At the HSE06 on r²SCAN geometries level, a Ga atom (neighbours O at 1.86, 1.90 and 1.92 Å; nearest metal Zn at 2.92 Å; 1.91 Å from the defect) with the most spin in its sphere at an O vacancy (charge +1; the missing O was bonded to 1 Ga and 3 Zn; nearest metals Ga at 1.9 Å, Zn at 2.5 Å, Zn at 2.6 Å, Zn at 2.7 Å and Ga at 3.6 Å) in amorphous Ga-Zn oxide (Ga:Zn = 1:1) (remark: not checked against measurements; a learned potential made the glass; this method's Ga and In couplings were 30 to 70% too small in two measured radicals; the isotropic part lacks core polarization; this form is never the stable one in HSE06) shows an isotropic ⁶⁹Ga hyperfine coupling of 3303 MHz, a principal ⁶⁹Ga hyperfine value (smallest in size) of 3225 MHz, a principal ⁶⁹Ga hyperfine value (middle in size) of 3226 MHz and a principal ⁶⁹Ga hyperfine value (largest in size) of 3458 MHz. At the r²SCAN level, a Ga atom (neighbours O at 1.86, 1.87, 1.91 and 2.11 Å; nearest metal Ga at 2.65 Å; 4.86 Å from the defect) at an O vacancy holding one H (charge 0; as H on metal; the missing O was bonded to 2 Ga and 2 Zn; nearest metals Zn at 1.7 Å, Ga at 2.1 Å, Zn at 2.4 Å, Ga at 2.5 Å and Ga at 3.5 Å) in amorphous gallium-zinc oxide (2:1 Ga:Zn) (remark: not checked against measurements; a learned potential made the glass; this method's Ga and In couplings were 30 to 70% too small in two measured radicals; the isotropic part lacks core polarization; this form is never the stable one in HSE06) shows an isotropic ⁶⁹Ga hyperfine coupling of 848 MHz, a principal ⁶⁹Ga hyperfine value (smallest in size) of 818 MHz, a principal ⁶⁹Ga hyperfine value (middle in size) of 827 MHz and a principal ⁶⁹Ga hyperfine value (largest in size) of 900 MHz. According to LAK on r²SCAN geometries, a Ga atom (neighbours O at 1.82, 1.83 and 1.89 Å; nearest metal Ga at 2.72 Å; 1.71 Å from the defect) with the most spin in its sphere at an O vacancy (charge +1; the missing O was bonded to 3 Ga; nearest metals Ga at 1.6 Å, Ga at 1.7 Å, Ga at 2.6 Å, Ga at 3.3 Å and Ga at 3.4 Å) in amorphous gallium-zinc oxide (5:1 Ga:Zn) (remark: not checked against measurements; a learned potential made the glass; the structure isn't a minimum in HSE06; the isotropic part lacks core polarization; this form is never the stable one in HSE06) has an isotropic ⁶⁹Ga hyperfine coupling of 921 MHz, a principal ⁶⁹Ga hyperfine value (smallest in size) of 858 MHz, a principal ⁶⁹Ga hyperfine value (middle in size) of 860 MHz and a principal ⁶⁹Ga hyperfine value (largest in size) of 1047 MHz. According to HSE06 on r²SCAN geometries, a Ga atom (neighbours O at 1.82, 1.82, 1.87 and 1.88 Å; nearest metal Zn at 3.04 Å; 3.81 Å from the defect) at an O vacancy (charge +1; the missing O was bonded to 1 In, 1 Ga and 2 Zn; nearest metals In at 1.6 Å, Zn at 2.3 Å, Zn at 2.5 Å, Ga at 2.7 Å and Zn at 3.5 Å) in non-crystalline In–Ga–Zn oxide with [In]:[Ga]:[Zn] = 1:1:2 (remark: not checked against measurements; a learned potential made the glass; this method's Ga and In couplings were 30 to 70% too small in two measured radicals; the isotropic part lacks core polarization; this form is never the stable one in HSE06) has an isotropic ⁶⁹Ga hyperfine coupling of -23.4 MHz, a principal ⁶⁹Ga hyperfine value (smallest in size) of -23.0 MHz, a principal ⁶⁹Ga hyperfine value (middle in size) of -23.2 MHz and a principal ⁶⁹Ga hyperfine value (largest in size) of -23.9 MHz. At the HSE06 on r²SCAN geometries level, a Ga atom (neighbours O at 1.87, 1.96, 2.13 and 2.21 Å; nearest metal Zn at 3.02 Å; 1.76 Å from the defect) with the most spin in its sphere at an O vacancy (charge +1; the missing O was bonded to 2 Ga and 1 Zn; nearest metals Ga at 1.8 Å, Zn at 2.1 Å, Ga at 2.5 Å, In at 3.4 Å and In at 3.7 Å) in underdense amorphous InGaZnO₄ of density 5.24 g/cm³ (remark: not checked against measurements; a learned potential made the glass; this method's Ga and In couplings were 30 to 70% too small in two measured radicals; the isotropic part lacks core polarization; this form is never the stable one in HSE06) shows an isotropic ⁶⁹Ga hyperfine coupling of 3506 MHz, a principal ⁶⁹Ga hyperfine value (smallest in size) of 3437 MHz, a principal ⁶⁹Ga hyperfine value (middle in size) of 3441 MHz and a principal ⁶⁹Ga hyperfine value (largest in size) of 3641 MHz. According to r²SCAN, a Ga atom (neighbours O at 1.87, 1.87 and 1.87 Å; H at 1.64 Å; nearest metal Ga at 3.09 Å; 1.64 Å from the defect) at an O vacancy holding one H (charge 0; as H on metal; the missing O was bonded to 3 Ga; nearest metals Ga at 1.8 Å, Ga at 2.2 Å, Ga at 2.2 Å, Ga at 3.0 Å and Ga at 3.2 Å) in amorphous form of Ga₂O₃ (remark: not checked against measurements; a learned potential made the glass; this method's Ga and In couplings were 30 to 70% too small in two measured radicals; the isotropic part lacks core polarization; this form is never the stable one in HSE06) has an isotropic ⁶⁹Ga hyperfine coupling of 1281 MHz, a principal ⁶⁹Ga hyperfine value (smallest in size) of 1247 MHz, a principal ⁶⁹Ga hyperfine value (middle in size) of 1249 MHz and a principal ⁶⁹Ga hyperfine value (largest in size) of 1346 MHz. At the r²SCAN level, a Ga atom (neighbours O at 1.83, 1.90 and 1.93 Å; nearest metal Ga at 2.73 Å; 1.97 Å from the defect) with the most spin in its sphere at an O vacancy (charge +1; the missing O was bonded to 1 Ga and 3 Zn; nearest metals Ga at 2.0 Å, Zn at 2.2 Å, Zn at 2.3 Å, Zn at 2.7 Å and Zn at 3.3 Å) in amorphous gallium-zinc oxide (1:2 Ga:Zn) (remark: not checked against measurements; a learned potential made the glass; this method's Ga and In couplings were 30 to 70% too small in two measured radicals; the isotropic part lacks core polarization; this form is never the stable one in HSE06) shows an isotropic ⁶⁹Ga hyperfine coupling of 2255 MHz, a principal ⁶⁹Ga hyperfine value (smallest in size) of 2190 MHz, a principal ⁶⁹Ga hyperfine value (middle in size) of 2193 MHz and a principal ⁶⁹Ga hyperfine value (largest in size) of 2383 MHz. According to LAK on r²SCAN geometries, a Ga atom (neighbours O at 1.85, 1.85, 1.88 and 1.90 Å; nearest metal Ga at 3.00 Å; 2.34 Å from the defect) at an O vacancy holding one H (charge 0; as H on metal; the missing O was bonded to 1 In and 3 Ga; nearest metals Ga at 1.9 Å, Ga at 2.1 Å, In at 2.3 Å, Ga at 2.3 Å and In at 3.5 Å) in amorphous In-Ga oxide (In:Ga = 1:5) (remark: not checked against measurements; a learned potential made the glass; it may ionize in a larger cell; the isotropic part lacks core polarization; this form is never the stable one in HSE06) has an isotropic ⁶⁹Ga hyperfine coupling of 64.3 MHz, a principal ⁶⁹Ga hyperfine value (smallest in size) of 59.1 MHz, a principal ⁶⁹Ga hyperfine value (middle in size) of 59.5 MHz and a principal ⁶⁹Ga hyperfine value (largest in size) of 74.3 MHz.